Simulation summary

Crystal, Symmetry, Case, Method, Result, measured
Ba2Ti3Nb4O18, P2_1/c, -, r2SCAN, average volume per atom 12.7 Å^3/atom, -
Na3AlAs2, Ibam, -, r2SCAN+rVV10, rigidity modulus 15 GPa; Young modulus 38 GPa, -
NbAs, I41md, -, r2SCAN, theoretical density 7.92 g/cm³; E_compound − E_competing phases -107 meV/atom; cohesive energy E_c 5.44 eV per atom; DOS at the Fermi level 0.06 per eV per atom, density = 7.93 g/cm³ (tetragonal)
Mn2TeO6, P42/mnm, -, r2SCAN+U, rigidity modulus 74 GPa; Young modulus 195 GPa, -
Na4CdP2, R-3m, -, HSE06, calculated energy gap 1.43 eV, -
V5Ga2C3, R-3m, -, PBEsol, K_0 207 GPa, -
wolframite InTaO4, P2/c, (010) surface plane, r2SCAN, χ (semilocal DFT) 3.01 eV; semi-local DFT ionization potential (IP) 7.26 eV, -
Ba8PbZn15O24, Fmm2, -, r2SCANh, formation energy per atom -1.99 eV per atom, -